Calculated properties

According to r²SCAN+rVV10, an N atom (bonded to 2 C and Si, and to Al of the surface; N-C 1.50 Å, N-Si 1.82 Å, N-surface Al 2.10 Å) of intact adsorbed SiMe2(NMe2)2 on amorphous Al₂O₃ bearing 7.2 fluorine atoms per square nanometer (adsorption density 0.90 nm⁻²) (remark: one small patch, and a learned potential made the glass; the surface is metastable, as it has a lower form) has a height h above the top non-H atom of the adsorbate-free slab of 0.4 Å.
At the r²SCAN+rVV10 level, an N atom (in C10H30N5Ta; bonded to 2 C and Ta, and to Hf of the surface; N-C 1.48 Å, N-Ta 2.70 Å, N-surface Hf 2.25 Å) of reacted Ta(NMe2)5 (split into C8H24N4Ta (on Hf and O) and C2H6N (on Hf)) on clean monoclinic HfO₂(001) slab (adsorption density 0.95 nm⁻²) (remark: the surface is metastable, as it has a lower form; includes a rearrangement of the slab; other products may be lower) shows a height h above the top non-H atom of the adsorbate-free slab of 1.4 Å.